We ran PBEsol+SOC on orthorhombic cesium potassium nickel chloride CsKNiCl5 (space group Imm2, No. 44) (remark: doubtful: it includes the strain energy of another functional's geometry) and found that its energy of mixing from K2NiCl5 and Cs2NiCl5 in the I4mm structure is 9.748 meV/atom.